Q: What does r2SCAN meta-GGA give for the (1 0 1) facet of CaW$_{2}$Al$_{4}$ in I4/mmm, no. 139?
A: The work function Φ is 3.2 eV.

Task: estimate the r2SCAN meta-GGA result for the (1 2 1) facet of RhZn$_{4}$ in I4/m, no. 87.
Answer: work function Φ 4.6 eV